Simulation summary

Q: What does r²SCAN+rVV10 give for O3-NaScO2 (R-3m)?
A: The G-modulus is 82 GPa and the E is 200 GPa.

Q: What does DFT (LDA) give for cerium nitride (CeN) (Fm-3m, cubic)?
A: The G-modulus is 80 GPa and the E is 209 GPa.

Task: estimate the DFT-r2SCAN result for AlTiN2 (P4/mmm).
Answer: G-modulus 203 GPa and E 490 GPa
As measured, Ti0.5Al0.5N (alloy) has a Young's modulus of 450 GPa (film, sputtered coating, approximate value, residual stress -1.5 GPa).

Task: estimate the r²SCAN+U result for CuMn₂O₆ (P-31m, trigonal).
Answer: G-modulus 77 GPa and E 199 GPa